Simulation summary

| Formula | Case | Method | Remark | log10(k_d/s⁻¹) for desorption at 200 °C | log10(k_d/s⁻¹) for desorption at 300 °C | log10(k_d/s⁻¹) for desorption at 400 °C |
|---|---|---|---|---|---|---|
| CH3Cl on the mixed aluminum/ruthenium-terminated RuAl (110) surface | - | detailed balance with unit sticking on rev-vdW-DF2 | this method missed its lab check on binding energies | 8.4 | 9.5 | 10.2 |
| Al(CH3)2F adsorbed on Al-terminated NiAl(100) | - | detailed balance with unit sticking on rev-vdW-DF2 | this method missed its lab check on binding energies; some starts fell apart, so it may be short-lived | -1.5 | 1.7 | 3.9 |
| Zn(C2H5)F adsorbed on Pt(111) | - | detailed balance with unit sticking on r²SCAN+rVV10//rev-vdW-DF2 | the same calculation in rev-vdW-DF2 missed its lab check on binding energies | -0.3 | 2.5 | 4.5 |
| Hacac adsorbed on Al-terminated Ni2Al3(10-11) | Hacac: acetylacetone (enol) | detailed balance with unit sticking on r²SCAN+rVV10//rev-vdW-DF2 | the same calculation in rev-vdW-DF2 missed its lab check on binding energies | -12.7 | -7.1 | -3.2 |
| SiH3OC(CH3)(CHC(CH3)(O)) adsorbed on Ni/Si-terminated NiSi(010) (axes b < a < c) | - | detailed balance with unit sticking on rev-vdW-DF2 | this method missed its lab check on binding energies; a lower, chelated state may have been missed | -11.8 | -6.0 | -1.9 |
| SiFI3 on the mixed cobalt/silicon-terminated CoSi2 (110) surface | - | detailed balance with unit sticking on optB88-vdW//rev-vdW-DF2 | the same calculation in rev-vdW-DF2 missed its lab check on binding energies | 6.2 | 8.1 | 9.4 |
| Ru(acac)2(CO)2 adsorbed on Ru(10-11) | acac: acetylacetonate | detailed balance with unit sticking on r²SCAN+rVV10//rev-vdW-DF2 | the same calculation in rev-vdW-DF2 missed its lab check on binding energies | -37.8 | -27.3 | -19.9 |